Calculated properties

Task: estimate the DFT-PBEsol result for AgNiS2 in P6_3/mmc, hexagonal (+1.5% biaxial strain parallel to (0001)).
Answer: R(589 nm) 51.49 %, index of refraction at 589 nm 2.776, extinction coefficient at 589 nm 2.938, index of refraction at 193 nm 1.562 and extinction coefficient at 193 nm 0.946

Q: What does vdW-DF give for Ta2CrRu in P4/mmm, tetragonal?
A: The average volume per atom is 15.8 Å3/atom.

Task: estimate the DFT-r2SCAN result for Zn2Cd2SeTe3 in Amm2.
Answer: harmonic mean of the directional hole effective masses 0.216 m0 and 50th-percentile optical transition energy 4.807 eV

Task: estimate the DFT-PBEsol result for HgZnSe2 in P63mc.
Answer: ΔE_f -0.40 eV atom⁻¹

Task: estimate the LDA (VWN) result for Co4Cu5 in I4/mmm, tetragonal.
Answer: magnetic moment 0.68 μ_B/atom

Task: estimate the DFT-PBEsol result for BaAuNiF6 in C2, monoclinic.
Answer: average volume per atom 16.6 Å3/atom

Q: What does PET-OMat-S (machine-learned potential) give for LaEuTi2O6 in P4/mmm, tetragonal?
A: The lowest zone-center optical phonon frequency (negative if imaginary) is 39.32 cm-1.

Task: estimate the DFT-HSE06 result for MgBeGe2P4 in I-4, tetragonal (using the MgBeSi2P4 cell parameters).
Answer: calculated minimum direct energy gap 1.844 eV

Q: What does DFT-r2SCAN give for Cs2InSb in P21/m (+0.5% uniaxial strain along [010])?
A: The harmonic mean of the directional hole effective masses is 1.259 m0, the E(ε) − E(0) is 0.105 meV per atom and the uniaxial stress σ (positive in tension) is 0.134 GPa.

Q: What does DFT-r2SCAN give for InAlO2 in Cm, monoclinic (remark: doubtful: it relaxed to a cell whose proportions differ from the given one's by over 8%)?
A: The ΔE_f is -2.23 eV atom⁻¹.

Task: estimate the DFT-HSE06 result for Hg3STe2 in P1, triclinic.
Answer: D_calc 7.548 g cm⁻³, average nearest-neighbour interatomic distance 2.524 angstrom, lattice parameter a 4.708 angstrom, cell parameter along the b axis 8.192 angstrom and c 11.16 angstrom

Q: What does GW (G0W0@r²SCAN) give for InGaAlSb3 in Cm (+3% uniaxial strain along [001])?
A: The calculated energy gap is 0.98 eV.